First-principles data

## Si2CGe in No. 115, +2% biaxial strain in the (001) plane
WC results
N(E) within ~0.2 eV of EF: 0.145 states/eV per atom